Compound  Case  Method  Remark  Gibbs energy barrier at 80 °C (largest rise from the reactants or any minimum reached first) [kJ/mol]  Log10 of the Eyring rate per bond in s⁻¹ (80 °C, 1 mol/L of etchant)  Gibbs energy barrier at 160 °C (largest rise from the reactants or any minimum reached first) [kJ/mol]  Log10 of the Eyring rate per bond in s⁻¹ (160 °C, 1 mol/L of etchant)
aqueous cleavage of the Si-O bond of Si(CH3)-O at a corner of the cage Si4O6, whose other corners bear H (a cluster model of a low-k organosilicate) by water (helped by H3PO4)  3 further explicit waters, etchant at 1 mol/L, direct path with no adduct  ωB97M-V/SMD//B3LYP-D4  this method missed its lab check; the change with temperature is unreliable  87.9  -0.1  104.6  0.3